Simulation summary

rutile TiO2 with 1 Dy for Ti and 1 Ta for Ti in 8 formula units, lowest arrangement found, stress-free, space group Cm
functional: r2SCAN+rVV10
remark: not checked against measurements
mean bond length of Ti: 1.943 Å
shortest bond of Ti: 1.820 Å
effective coordination number of Ti: 5.5
largest displacement of Ti from its ideal site: 0.28 Å
mean bond length of Dy: 2.194 Å
shortest bond of Dy: 2.162 Å